Calculated properties

According to r2SCAN, a dilute Ni solute in L10 CoPt (P4/mmm) (remark: it replaces Co; with a chemical potential of -0.1 eV for the replaced atom) has an E_sol relative to the pure solute element of -0.17 eV. According to r2SCAN, a dilute Rh solute in Ti5Al2C3 (R-3m) (remark: it replaces Al; with a chemical potential of -0.78 eV for the replaced atom) has an E_sol relative to the pure solute element of -0.31 eV. According to r2SCAN+rVV10, a dilute Cr impurity in 1T-vanadium diselenide (remark: it replaces V; with a chemical potential of -2.55 eV for the replaced atom) has an E_sol relative to the pure solute element of -2.02 eV. According to r2SCAN, a dilute Nb impurity in η-carbide-type W3Fe3N (remark: it replaces W; with a chemical potential of 0.0 eV for the replaced atom) has an E_sol relative to the pure solute element of -0.99 eV.